DFT results

Within rev-vdW-DF2, Sb2RuCoO6 in P4mm (at 1 GPa) is found to have a cell parameter a of 3.728 Å, a lattice constant c of 8.950 Å, a calculated density of 6.669 g cm⁻³, an average nearest-neighbor distance of 1.990 Å, a shortest Co nearest-neighbour distance of 1.908 Å and a d_max from Co to its first coordination shell of 1.971 Å.

Within PBEsol, Sr2InVS6 in Pmm2 (at 4 GPa) is found to have a cell parameter a of 4.372 Å, a lattice parameter b of 8.041 Å, a lattice constant c of 6.301 Å, a calculated density of 3.999 g cm⁻³, an average nearest-neighbor distance of 2.414 Å and a shortest V nearest-neighbour distance of 2.125 Å.

VSn₂S₃Se₃ in No. 156 (-2% biaxial strain in the (0001) plane) was studied in PBE+D3(BJ), where its cell parameter a equals 3.545 Å, its lattice constant c equals 17.78 Å, its calculated density equals 5.335 g cm⁻³, its average nearest-neighbor distance equals 2.554 Å, its shortest S nearest-neighbour distance equals 2.550 Å and its d_max from S to its first coordination shell equals 2.555 Å.

Within r2SCAN, ordered Hf₁.₅Zr₀.₅CN in No. 139 (-2.25% biaxial strain in the (001) plane) is found to have a cell parameter a of 4.490 Å, a lattice constant c of 9.266 Å, a calculated density of 12.07 g cm⁻³, an average nearest-neighbor distance of 2.245 Å, a shortest C nearest-neighbour distance of 2.245 Å and a d_max from C to its first coordination shell of 2.344 Å.